Calculated properties

* SrSiF6 (space group R-3): DFT (r2SCAN) average Bader charge of Sr 1.78 e, average Bader charge of Si 3.42 e, average Bader charge of F -0.87 e